RPBE run on B diffusion along the [1-100] symmetric tilt boundary with a (11-24) boundary plane in hcp Ru (remark: the same calculation in r2SCAN missed its lab check) finished: migration barrier of the interstitial B (along [1-100]) = 2.36 eV, migration barrier of the interstitial B (along [22-4-3]) = 1.91 eV